A substitutional Sr impurity at the Zr site in monoclinic zirconium oxide [P21/c, monoclinic] (charge -1, spin 1/2, about C1 symmetry, nucleus: Sr with 7 O at 2.29 to 2.49 Å, part of the defect, 2.38 Å from the atom with the most spin) was studied in HSE (remark: this charge is never the stable one; the isotropic part lacks core polarization), where its isotropic hyperfine interaction constant A_iso for ⁸⁷Sr equals -16.7 MHz and its axial part (A∥ − A_iso)/2 of the ⁸⁷Sr hyperfine interaction equals -5.26 MHz.

Within r2SCAN on HSE06 geometries, a substitutional Os impurity at the Ti site in tetragonal strontium titanium oxide (charge +3, spin 1/2, about C1 symmetry, nucleus: Sr with 12 O at 2.67 to 2.89 Å, 3.45 Å from the atom with the most spin, mean of 2 alike) (remark: some of the distortion may be the host's own; the isotropic part lacks core polarization) is found to have an isotropic hyperfine interaction constant A_iso for ⁸⁷Sr of -1.50 MHz and an axial part (A∥ − A_iso)/2 of the ⁸⁷Sr hyperfine interaction of -0.23 MHz.

A substitutional Sr impurity at the Hf site adjacent to a substitutional Ta impurity at the Hf site in hafnium dioxide (HfO2) [Pca21, orthorhombic] (charge 0, spin 1/2, about C1 symmetry, nucleus: Sr with 8 O at 2.31 to 3.05 Å, part of the defect, 2.32 Å from the atom with the most spin) was studied in r2SCAN on HSE06 geometries (remark: this charge is never the stable one; the electron may be partly the host's own; the isotropic part lacks core polarization), where its isotropic hyperfine interaction constant A_iso for ⁸⁷Sr equals -24.2 MHz and its axial part (A∥ − A_iso)/2 of the ⁸⁷Sr hyperfine interaction equals -7.21 MHz.